Calculated properties

When tetragonal Rh2AgGe in P4/mmm, no. 123 (ordered P4/mmm structure with 33% unlike-atom pairs) is calculated with SCAN+rVV10, the electronic density of states near the Fermi level (within about 0.4 eV) is 0.460 states/eV per atom.
When VClBr3 in Pmn21 is calculated with mBEEF (remark: doubtful: it includes the strain energy of another functional's geometry), the formation energy per atom is -1.10 eV per atom.
When tetragonal Rb3NbO4 in I-42m, no. 121 is calculated with mBJ, the theoretical bandgap energy is 6.21 eV.
When tetragonal Ba2SrSn2O7 in I4/mmm, no. 139 is calculated with MS2, the theoretical direct gap E_g,dir is 2.949 eV.